First-principles data

compound, case, theory, remark, result
the reaction Rh(CH2CHCHCH2)(Cp)* → Rh(CH2CHCHCH2)* + (Cp)* on Rh(211), -, r2SCAN+rVV10//rev-vdW-DF2, this method puts whole depositions too far uphill; the slab's lower magnetic state isn't used, reaction energy (each species adsorbed separately) -1.19 eV
acid hydrolysis of the Si–N bond in the silicon nitride cluster model Si(OH)3-NH2 by H3O⁺ in aqueous solution, "6 added explicit waters, c(etchant) = 1 mol/L, associative path instead of the lowest path located", ωB97M-V/C-PCM//B3LYP-D4, this method missed its lab check; ωB97M-V's Si-N barriers are far below those from measured etch rates, Gibbs energy barrier at 25 °C (largest rise from the reactants or any minimum reached first) 33.1 kJ/mol
Si dangling bond (backed by three O) near the interface of nitrided SiO2 on Si0.75Ge0.25(110) strained to Si, "6.1 Å deep in a-SiO2, measured from interface 1", r2SCAN meta-GGA, one site in one model; shallow levels aren't counted, stable charge across the gap of Si0.75Ge0.25 0.00 e
β-Si3N4 (0001) with surface densities of 6.0 nm⁻² for NH2 and 6.0 nm⁻² for NH, "Hf atom (in ClH4HfN2; bonded to 2 N and Cl, and to 4 N of the surface) of the adsorbed product of the step N-HfCl2(NH2)* + NH3 → N-HfCl(NH2)2* + HCl (earlier: HfCl4 binds at N-H and loses Cl as HCl, then NH3 replaces the grafted group's Cl with NH2, releasing HCl), adsorption density 0.67 nm⁻²", HSE06 ΔSCF on r2SCAN+rVV10 geometries, not checked against measurements; the product may have lower forms; less sure for a transition metal in a compound, core-level Hf 4f7/2 binding-energy shift (relative to Hf bonded to 4 Cl in gaseous HfCl4) -4.84 eV
"initially bare Cu(111), after adsorbing 1.5 H per nm²", "removal of one surface atom as Cu(g), 0.66 nm² cell", RPBE//r2SCAN+rVV10, not checked against measurements; an upper bound, "removal energy (at the easiest site found, with any ligands taken from the surface) 3.65 eV"
AlN, Ir at the Al position (Ir_Al), r2SCAN meta-GGA, -, Bader charge of the Ir atom (defect charge +2) 1.31 e; Bader charge of the Ir atom (defect charge +1) 1.08 e; Bader charge of the Ir atom (defect charge 0) 0.80 e; Bader charge of the Ir atom (defect charge -1) 0.47 e; Bader charge of the Ir atom (defect charge -2) -0.03 e; Bader charge of the Ir atom (defect charge -3) -0.60 e
interstitial hydrogen in the asymmetric Σ75 52.2° grain boundary (3 -4 0)/(2 -11 10) of body-centred cubic molybdenum, "MLIP stability rank 1/210 (rank 1 most stable), solute coverage 0.67 atoms/nm²", DFT (PBEsol), not checked against measurements, segregation energy from its most stable site in bulk Mo (negative if bound) -0.92 eV
methylated amorphous SiO2 with 2.8 Si-CH3/nm² and 1.4 OH/nm² (model of SiOCH), "reaction O-H* + Ru(tmm)(CO)3 → O-Ru(CO)3(tmm·H)* (Ru(tmm)(CO)3 = tricarbonyl(trimethylenemethane)ruthenium) at a full inhibitor layer of (dimethylamino)dimethyl(3,3,3-trifluoropropyl)silane (bound by SiMe2(C2H4CF3)(NMe2) + H* → SiC5H10F3* + C2H7N; 0.7 per nm²), 10 Pa gas pressure, 1.45 nm² cell", transition-state theory on optB88-vdW//r2SCAN+rVV10, not checked against measurements; an unconfirmed saddle; one patch of a glass that a learned potential made; the slab may have a lower form; with estimated vibrations, log10 of the rate constant of the reaction from the adsorbed state in s⁻¹ (250 °C) -6.8
InGaZnO4 (amorphous), "Ga atom (bonded to 4 O; 2.65 Å from the defect) at interstitial H (charge -1; as a hydroxyl; nearest metals Zn at 2.5 Å, Ga at 2.7 Å, Zn at 2.7 Å, In at 2.8 Å and Zn at 2.8 Å)", LAK on r2SCAN geometries, "such values missed their lab check; a learned potential made the glass; metals trap two of the electrons, and in HSE06 such forms are almost never as stable as charge +1; includes a lasting rearrangement of the glass", quadrupole coupling C_Q of ⁷¹Ga -14.4 MHz
"P21/c Hf0.5Zr0.5O2 with 12.5% of the cations replaced by Nd, charge-balanced by O vacancies at 3.12% site concentration", "cell and ions relaxed to zero stress, single Hf14Zr14Nd4O62 SQS cell", r2SCAN meta-GGA, not checked against measurements, mean optical permittivity 4.61
sapphire (Al2O3), "pair made of the Al vacancy and Ge at the Al position (V_Al–Ge_Al), charge -1, spin 1/2, about C1 symmetry, nucleus: Ge with 6 O at 1.84 to 1.95 Å, part of the defect, 5.46 Å from the atom with the most spin", r2SCAN on HSE06 geometries, the isotropic part lacks core polarization, isotropic ⁷³Ge hyperfine coupling a 0.19 MHz; axial ⁷³Ge hyperfine coupling b (A∥ = a + 2b) -0.01 MHz
bare Ru(0001) slab, "reaction HexSH → C6H13S* + H* (by C-H scission; HexSH = hexanethiol), supercell area of 1.01 nm²", r2SCAN+rVV10, not checked against measurements, "reaction energy (from the separated reactants to the adsorbed products, with the surface annealed) -2.64 eV"